Calculated properties

Compound & Symmetry & Theory & Density [g/cm³] & Energy above competing phases [meV/atom] & Cohesive energy [eV/atom] \\
\hline
Ga4Sb3P & I-42m & r2SCAN+rVV10 & 5.37 & 30 & 3.26 \\